DFT results

B2 barium monotelluride by HSE06 => computed widest gap near the Fermi level 1.478 eV, computed gap between filled and empty levels 1.478 eV
CuAu2Te4 (space group C2/m), Br substituting for Te (7-fold site), 1 in 16 by HISS => density of states within about 0.4 eV of the Fermi level 0.381 states/eV per atom